Simulation summary

With r2SCAN, we obtain for Zr2MgF10 (C2/c) an electron mass (at 3° from a) of 2.7 m_e and an electron mass (at 3° from the normal to the ab plane) of 7.5 m_e.

With r2SCAN, we obtain for BaGeRuO5 (C2/c) an electron mass (along c) of 0.41 m_e, an electron mass (normal to the bc plane) of 2.7 m_e and an electron mass (along b) of 7.6 m_e.

Calculations on OsRb2Br5Cl (I4mm) with r2SCAN+rVV10 yield an electron mass (in the ab plane) of 12 m_e and an electron mass (along c) of 5.6 m_e.

With r2SCAN+rVV10, we obtain for In3SbSe6 (P21/m) an electron mass (normal to the ab plane) of 0.42 m_e, an electron mass (along b) of 0.51 m_e and an electron mass (along a) of 2.0 m_e.

With r2SCAN+U, we obtain for CoZn2O4 (P4_122) an electron mass (in the ab plane) of 5.8 m_e and an electron mass (along c) of 47 m_e.

Calculations on TiMgKBr6 (Cc) with r2SCAN+U+rVV10 yield an electron mass (along b) of 8.4 m_e and an electron mass (at 11° from the normal to the bc plane) of 19 m_e.

With r2SCAN+rVV10, we obtain for Sn2Cs2ICl5 (Amm2) an electron mass (along b) of 0.098 m_e, an electron mass (along a) of 1.6 m_e and an electron mass (along c) of 1.6 m_e.

Calculations on TiGaCs2Cl6 (Immm) with r2SCAN+U+rVV10 yield an electron mass (along b) of 18 m_e.

Calculations on PdZnBi2O6 (R3) with r2SCAN yield an electron mass (in the ab plane) of 0.68 m_e and an electron mass (along c) of 0.73 m_e.

With r2SCAN+rVV10, we obtain for AlBi2Se4Br (C2/m) an electron mass (along b) of 0.20 m_e, an electron mass (at 13° from a) of 0.35 m_e and an electron mass (at 13° from the normal to the ab plane) of 0.58 m_e.

Calculations on Tl2BrF3 (C2/m) with r2SCAN+rVV10 yield an electron mass (at 13° from [10−1]) of 0.55 m_e, an electron mass (along b) of 0.70 m_e and an electron mass (at 28° from the normal to the bc plane) of 0.75 m_e.

With r2SCAN+rVV10, we obtain for CuBiS2 (R-3m) an electron mass (in the ab plane) of 0.20 m_e and an electron mass (along c) of 2.4 m_e.

Calculations on RaSeF6 (R-3m) with r2SCAN yield an electron mass (in the ab plane) of 2.6 m_e and an electron mass (along c) of 1.4 m_e.

Calculations on KInP (C2/m) with r2SCAN+rVV10 yield an electron mass (along b) of 0.22 m_e, an electron mass (at 14° from a) of 0.38 m_e and an electron mass (at 14° from the normal to the ab plane) of 1.5 m_e.

Calculations on AgMnS2O8 (C2/m) with r2SCAN+U yield an electron mass (at 4° from the normal to the bc plane) of 4.0 m_e, an electron mass (along b) of 8.7 m_e and an electron mass (at 4° from c) of 22 m_e.

Calculations on LiBSe3 (P-1) with r2SCAN yield an electron mass (at 5° from [1−10]) of 0.21 m_e, an electron mass (at 3° from c) of 2.1 m_e and an electron mass (at 20° from [110]) of 18 m_e.

With r2SCAN+rVV10, we obtain for C7H4OBr2 (P2_1/m) an electron mass (at 2° from the normal to the bc plane) of 2.7 m_e, an electron mass (at 2° from c) of 5.2 m_e and an electron mass (along b) of 5.5 m_e.

Calculations on Ba(PF6)2 (P-4m2) with r2SCAN+rVV10 yield an electron mass (in the ab plane) of 0.67 m_e and an electron mass (along c) of 0.61 m_e.

Calculations on K3MgCO7P (Pmmn) with r2SCAN yield an electron mass (along b) of 0.50 m_e, an electron mass (along a) of 0.62 m_e and an electron mass (along c) of 0.72 m_e.

With r2SCAN+rVV10, we obtain for ZrCu2TlCl8 (P-1) an electron mass (at 11° from b) of 5.3 m_e, an electron mass (at 18° from [10−1]) of 9.8 m_e and an electron mass (at 17° from [1−11]) of 20 m_e.

With r2SCAN+rVV10, we obtain for Cu2AgRbI4 (I222) an electron mass (along a) of 0.29 m_e, an electron mass (along b) of 0.53 m_e and an electron mass (along c) of 0.57 m_e.

With r2SCAN, we obtain for PbZrP2O8 (C2/m) an electron mass (along b) of 1.2 m_e, an electron mass (at 2° from c) of 2.6 m_e and an electron mass (at 2° from the normal to the bc plane) of 24 m_e.

Calculations on Rb4As3 (Cmcm) with r2SCAN+rVV10 yield an electron mass (along a) of 0.47 m_e, an electron mass (along c) of 1.8 m_e and an electron mass (along b) of 41 m_e.

Calculations on Y2TlLiCl8 (P2/m) with r2SCAN+rVV10 yield an electron mass (along b) of 0.80 m_e and an electron mass (at 14° from [10−1]) of 9.8 m_e.